Computed values

formula & space group & case & method & remark & result \\
\hline
Hf0.5Zr0.5O2:Al (Pca2₁, 6.25% cation-site substitution, 1.56% of O sites vacant for charge balance) & - & (001) film at -1% biaxial strain, one quasi-random Hf15Zr15Al2O63 cell, uniform polarization reversal with the polar and spacer layers swapping roles & DFT-PBEsol & the same calculation in r2SCAN+rVV10 missed its lab check; real films switch at far lower fields & theoretical intrinsic coercivity from the steepest slope of the polarization-reversal path, forward 9.0 MV/cm; ideal coercive field from the steepest point of the switching energy profile, backward 5.0 MV/cm \\
Mo(110) with one threefold-site O atom per two top-layer Mo atoms (2×1 periodicity) & - & N atom (bonded to 2 C and Zr, and to 2 Mo of the surface) of intact adsorbed Zr(NMe2)4, coverage 0.89 per nm² & RPBE ΔSCF on r²SCAN+rVV10 geometries & its lab check passed, but had no case like this; partly dissociated, with a bond stretched by over 18% & Fermi-referenced N 1s XPS binding energy calibrated to a single measured peak 398.50 eV \\
Σ67 (337)[1-10] symmetric tilt grain boundary in diamond-cubic Si & - & - & DFT-r2SCAN & from thin grains and few k-points, so it can be tenths of an eV off; a lower structure may exist; may depend on the cell's size & calculated band gap 0.97 eV \\
homogeneous gas reaction of Ni(CO)3 with N2O yielding NiO(CO)3 and N2 by transfer of an oxygen atom & - & - & transition-state theory with Eckart tunneling on PBE0-D3(BJ)//ωB97X-D3(BJ) & the same calculation in ωB97M-V missed its lab check on rates; needs a change of spin, so may be far slower; a far lower saddle may exist; a path in another spin may be far faster & log10 k (k in cm³ molecule⁻¹ s⁻¹, 100 °C, triplet path, high-pressure limit) -40.7; log10 k (k in cm³ molecule⁻¹ s⁻¹, 200 °C, triplet path, high-pressure limit) -34.6; log10 k (k in cm³ molecule⁻¹ s⁻¹, 300 °C, triplet path, high-pressure limit) -30.7; log10 k (k in cm³ molecule⁻¹ s⁻¹, 400 °C, triplet path, high-pressure limit) -27.9 \\
cubic cadmium(II) sulfide & F-43m & cadmium-site arsenic (As_{Cd}) & r²SCAN with HSE06 band edges & a charge may not be stable & double donor level (2+/+) above Ev 0.32 eV; double donor level (2+/+) below Ec 1.78 eV \\
TiN (titanium(III) nitride) & Fm-3m & self-supporting film (orientation (111), thickness 1.83 nm), 15 atomic layers, both faces Ti-terminated, 300 K, current along [10-1] & DFT-r2SCAN & not checked against measurements; magnetic here, unlike the bulk, perhaps spuriously & conductance per unit width in the ballistic limit 14.6 G₀/nm; ballistic Landauer conductance per cross-sectional area G/A 0.615 ×10¹⁵ S/m²; conductance per unit cross section relative to bulk in the ballistic limit 0.489; relative conductivity σ/σ_bulk (constant-τ approximation, same τ for both) 0.265; percentage of ballistic conductance carried by majority-spin electrons 43 % \\
near-interface Si dangling bond (back bonds: 2 Si, 1 O) in HfSiO4 on Si(001) & - & 0.6 Å into the Si from interface 2, the lower (001) face of Si against HfSiO4, total charge 0, reaction: Si-H → bare Si + H in a nearby bond & HISS & one path at one site in one model; the products have a lower arrangement; the same calculation in HSE06 missed its lab check & reverse activation energy 0.61 eV; EFS − EIS 2.40 eV \\
a-In–Ga–Zn–O with cation ratio In:Ga:Zn = 1:4:1 & - & Ga atom (neighbours O at 1.89, 1.90 and 1.90 Å; H at 1.88 Å; nearest metal Zn at 3.00 Å; 1.66 Å from the defect) with the most spin in its sphere at an O vacancy holding one H (charge 0; as H on metal; the missing O was bonded to 2 Ga and 1 Zn; nearest metals Ga at 1.7 Å, Ga at 2.0 Å, Zn at 2.2 Å, Ga at 3.3 Å and Ga at 3.3 Å) & HSE06 on r²SCAN geometries & a learned potential made the glass; it may ionize in a larger cell; this form is never the stable one in HSE06 & s-orbital spin population in the atom's PAW sphere 0.132 electrons; np↑ − np↓ within the atomic PAW sphere 0.074 electrons; d-projected spin population within the atomic PAW sphere 0.007 electrons \\
α-quartz GeO2 & P3121 & B on Ge's site, charge -1, atom: Ge with 4 O at 1.72 to 1.78 Å, 2.9 Å from the defect & r²SCAN ΔSCF & such values missed their lab check & Ge 2p core-level shift (CLS) referenced to the ideal bulk crystal -0.84 eV; Ge 2p initial-state CLS vs. defect-free bulk -0.85 eV; ΔEB(Ge 2p) due to final-state effects (vs. the pristine host) 0.01 eV \\
sapphire (aluminium oxide) & - & oxygen-site carbon (C_{O}), charge 0, spin 1, about C2 symmetry & DD-PBE0 on HSE06 geometries & - & spin population summed over all Al atoms 0.20 electrons; spin population summed over all C atoms 1.45 electrons; spin population summed over all O atoms 0.35 electrons \\
adsorbed H2S on fluorinated bixbyite-phase Y2O3(111) with an F density of 9.3 nm⁻² & - & coverage 0.52 per nm², intact & ωB97M-V//r²SCAN+rVV10 & not checked against measurements; one of several forms of this termination; at best metastable, as a reacted form is lower in r2SCAN+rVV10 & ΔE_ads (negative means binding) -0.51 eV \\
dissociative ionization of gaseous Ni(CO)3 by electron impact to give Ni(CO)2 + CO⁺ + 2 e⁻ & - & - & CCSD(T)//ωB97X-D3(BJ) & not checked against measurements & thermochemical threshold Eth(0 K) 15.44 eV \\
neutral Mg atom interacting with a neutral W atom in vacuum & - & lowest electronic state found, relative to the separate atoms & scalar-relativistic r²SCAN & not checked against measurements; lacks spin-orbit coupling, which matters here & interaction energy at a separation of 1.5 Å 15.12 eV; interaction energy at a separation of 1.6 Å 10.95 eV; interaction energy at a separation of 1.8 Å 5.519 eV; interaction energy at a separation of 2 Å 2.301 eV; interaction energy at a separation of 2.2 Å 0.551 eV; interaction energy at a separation of 2.4 Å -0.335 eV \\
reduced-density amorphous InGaZnO4 (ρ = 4.75 g cm⁻³) & - & In atom (bonded to 5 O; 3.69 Å from the defect) at an O vacancy (charge +2; the missing O was bonded to 1 In, 1 Ga and 1 Zn; nearest metals Ga at 2.1 Å, In at 2.5 Å, Zn at 2.5 Å, In at 3.3 Å and Ga at 3.4 Å) & DFT-r2SCAN & such values missed their lab check, which had only other elements; a learned potential made the glass; the sign means little, as η is near 1 & ¹¹⁵In NQCC (C_Q) -133 MHz; electric field gradient asymmetry parameter 0.98 \\
aqueous complexation reaction [Au(H2O)4]³⁺ + Br⁻ = [AuBr(H2O)3]²⁺ + H2O & - & - & r²SCAN-D4/SMD//B3LYP-D4 with 12 explicit outer waters & the same calculation in ωB97M-V/SMD missed its lab check; the method's mean absolute error on like measurements is 1.9 log units & log10 of the complex formation constant at 25 °C 9.9 \\
monoclinic hafnium dioxide & - & hafnium-site iron (Fe_{Hf}), charge +1, spin 5/2, about C1 symmetry, nucleus: O with 3 Hf at 2.04 to 2.17 Å, 4.01 Å from the atom with the most spin & DD-PBE0 on HSE06 geometries & - & ¹⁷O Fermi contact term -1.91 MHz; anisotropic part b of the ¹⁷O hyperfine interaction (A∥ = a_iso + 2b) -1.77 MHz; nuclear quadrupole coupling constant of ¹⁷O 1.28 MHz; local spin population from Voronoi analysis 0.046 electrons \\